Ge<sub>2</sub>Se<sub>3</sub>Sn<sub>4</sub>Te<sub>3</sub> (space group No. 6) by r2SCAN+rVV10 => theoretical widest gap near the Fermi level 0.381 eV, theoretical gap between filled and empty levels 0.381 eV